Computed values

formula; symmetry; method; result
BaPtSb2; P2/m; MACE-MPA-0 (machine-learned potential); volume 30.8 Å³ per atom
LaZrCo2Sn2; P-3m1; DFT-r2SCAN; density of states within about 0.2 eV of the Fermi level 0.559 states/eV per atom